Simulation summary

crystal	space group	case	functional	remark	result
the transition state of the gas-phase abstraction Rh(MeCp)(chd) + NH2 → Rh(cyclo[CH2CHCHCHCHCH])(MeCp) + NH3	-	doublet path; chd: 1,3-cyclohexadiene	ωB97X-D3(BJ)	-	magnitude of the imaginary frequency 1361 cm-1; Rh-N distance (additional bond between the two reactants) 2.05 Å; Rh-N Mayer bond order (additional bond between the two reactants) 0.61; total Hirshfeld charge on the first reactant's atoms 0.12 e; net spin population on the first reactant's atoms 0.98
rutile SnO2	P42/mnm	Sc on Sn's site, charge +1, spin 1, about C2v symmetry, nucleus: Sn with 6 O at 2.06 to 2.08 Å, 3.61 Å from the atom with the most spin, mean of 4 alike	DD-PBE0 on HSE06 geometries	the isotropic part lacks core polarization	isotropic ¹¹⁹Sn hyperfine coupling a 11.8 MHz; axial ¹¹⁹Sn hyperfine coupling b (A∥ = a + 2b) -0.64 MHz
Gd,F-codoped polar orthorhombic HfO2 (Pca2₁) with Gd on 12.5% of cation sites and F on 6.25% of anion sites	-	zero stress, one Hf28Gd4O60F4 SQS supercell, best unconstrained minimum-energy path found for switching 32 f.u.	r2SCAN+rVV10	4f levels left out	volume per cation site (at the transition state) 33.99 Å³; calculated band gap (at the transition state) 4.83 eV
amorphous In-Ga oxide (In:Ga = 1:5)	-	In atom (neighbours O at 2.05, 2.11, 2.14, 2.14, 2.25 and 2.48 Å; nearest metal Ga at 3.11 Å), defect-free, quenched sample 6	DFT-r2SCAN	not checked against measurements; a learned potential made the glass	initial-state In 1s binding-energy shift (relative to its element's mean in the defect-free film) 0.04 eV
the reaction CHOH* → HCO* + H* on Si-terminated HfSi(210) (axes b < c < a)	-	-	harmonic transition-state theory on optB88-vdW//rev-vdW-DF2	the same calculation in rev-vdW-DF2 missed its lab check on barriers	log10 of the forward rate constant in s⁻¹ (200 °C) 6.1; log10 of the forward rate constant in s⁻¹ (300 °C) 7.3; log10 of the forward rate constant in s⁻¹ (400 °C) 8.1; log10 of the backward rate constant in s⁻¹ (300 °C, per site at unit coverages) 1.7
monoclinic HfO2	P21/c	Ca on Hf's site next to Ta on Hf's site, charge -2, spin 1/2, about C1 symmetry, nucleus: Ta with 7 O at 1.96 to 2.26 Å, part of the defect and with the most spin	DFT-HSE06	transition-metal guests' couplings missed their lab check; much of the isotropic part may be the PAW potential's error; the PAW potential made test molecules' isotropic parts too large; the orbital term is left out, and may be large; the isotropic part lacks core polarization; in a test radical the isotropic part was over 25% off the all-electron value	isotropic ¹⁸¹Ta hyperfine coupling a -456 MHz
polar orthorhombic (Pca21) HfO2 with N on 3.12% of the anion sites and H on 3.12% of the anion sites	-	Hf32O60N2H2 cell at its equilibrium lattice parameters	DFT-HSE06	not checked against measurements	mean optical permittivity 4.53
SiO2 (silica)	P4_12_12	low cristobalite, [100] uniaxial tensile loading, transverse and shear stresses relaxed	DFT-r2SCAN	-	transverse strain (along [010], at 17.5% tensile strain) 0.9 %; transverse strain (along [010], at 20% tensile strain) 1.2 %; transverse strain (along [010], at 22.5% tensile strain) 1.5 %; transverse strain (along [010], at 25% tensile strain) 1.8 %; transverse strain (along [010], at 27.5% tensile strain) 2.2 %; transverse strain (along [010], at 30% tensile strain) 2.6 %